## LaMg₅Ir₂ [Immm, no. 71]
r²SCAN results
unscreened Drude plasma energy: 4.21 eV
minimum unscreened ħω_p over polarizations: 4.04 eV
first (lowest) plasmon energy: 11.81 eV
plasmonic figure of merit −ε′/ε″ at 633 nm: 0.47
total solar absorptance of an opaque surface: 35 %
visible light transmittance of a 10 nm film: 30 %